r2SCAN predicts that BaGeO₅Ru (space group C2/c, No. 15) has an energy above hull of 56 meV/atom, a cohesive energy of 5.26 eV/atom and a density of 5.93 g/cm³.